Computed values

When W2Co3PtNi2 in Pmm2 (-0.75% uniaxial strain along [001]) is calculated with r²SCAN, the longest center-to-vertex distance in the Co coordination polyhedron is 2.800 angstrom and the average Poisson strain is 0.273 %.
We ran r²SCAN on Co3CuNi4 in Cm (-1.5% biaxial strain in the (001) plane) and found that its longest center-to-vertex distance in the Co coordination polyhedron is 2.509 angstrom and its (001) out-of-plane strain is 1.039 %.
When FeCo3Pt in P2_1/m (under 4 GPa) is calculated with r²SCAN, the longest center-to-vertex distance in the Co coordination polyhedron is 2.835 angstrom and the relative volume change is -1.804 %.
When WCo5 in Cmmm (+1.2% (001) biaxial strain) is calculated with PBEsol, the longest center-to-vertex distance in the Co coordination polyhedron is 2.548 angstrom and the (001) out-of-plane strain is -1.323 %.
When Co6GaAl5 in Cmmm (+0.5% (001) biaxial strain) is calculated with r²SCAN, the longest center-to-vertex distance in the Co coordination polyhedron is 2.463 angstrom and the (001) out-of-plane strain is -0.382 %.
When TiCoSi in Pnma (-2.4% (001) biaxial strain) is calculated with r²SCAN, the longest center-to-vertex distance in the Co coordination polyhedron is 2.340 angstrom and the (001) out-of-plane strain is 2.037 %.
We ran PBEsol on Mn3FeCo2Ni6 in Pmm2 and found that its longest center-to-vertex distance in the Co coordination polyhedron is 2.494 angstrom.
We ran PBEsol on Ni4Co2AuIn3 in Pm (+1.5% (001) biaxial strain) and found that its longest center-to-vertex distance in the Co coordination polyhedron is 2.970 angstrom and its (001) out-of-plane strain is -2.098 %.